First-principles data

Calculations on Os substituting for Si in β-Si3N4 (charge +1, spin 1/2, about Cs symmetry, nucleus: Os with 4 N at 1.84 to 1.96 Å, part of the defect and with the most spin) with PBEsol on HSE06 geometries (remark: transition-metal guests' couplings missed their lab check; the orbital term is left out, and may be large; the isotropic part lacks core polarization) yield a dipolar hyperfine coupling constant T of ¹⁸⁹Os (A∥ = A_iso + 2T) of -68.5 MHz.
Calculations on the aqueous oxidation of the Si-H bond of Si(SiH3)3-H (a cluster model of silicon) by HO2⁻ (no further explicit waters, etchant at 1 mol/L, multistep oxidation) with r2SCAN-D4/SMD//B3LYP-D4 (remark: this method missed its lab check; with so few waters the separated reactants lie too high, so the etchant seems too reactive) yield a ΔG of the reactant complex vs. separated reactants (25 °C) of 23.3 kJ mol⁻¹, a G_rel of the intermediate (adduct, 25 °C, separated reactants as reference) of -16.3 kJ mol⁻¹, a Gibbs free energy change from the free reactants to the second transition state (H–O bond forms as the Si–H and O–O bonds break) at 25 °C of 7.5 kJ mol⁻¹ and a ΔG(separated reactants → product complex) at 25 °C of -426.7 kJ mol⁻¹.